Computed values

| Formula | Case | Theory | Remark | ⁹¹Zr anisotropic hyperfine coupling constant b (A∥ = a + 2b) [MHz] |
|---|---|---|---|---|
| monoclinic zirconia | Cl–Ga complex (Cl_O–Ga_Zr), charge +1, spin 1/2, on the O site with 3 Zr at a mean 2.09 Å, about C1 symmetry, nucleus: Zr with 7 O at 2.05 to 2.30 Å, 2.05 Å from the atom with the most spin | HSE06 | this charge is never the stable one; the isotropic part lacks core polarization | -0.67 |